Computed values

We ran SevenNet-l3i5 (machine-learned potential) on V6CuCo [Pm-3] and found that its bulk elastic modulus is 193 GPa.
We ran PBEsol on Ti3Bi2Sb [Cmcm] and found that its bulk elastic modulus is 97 GPa.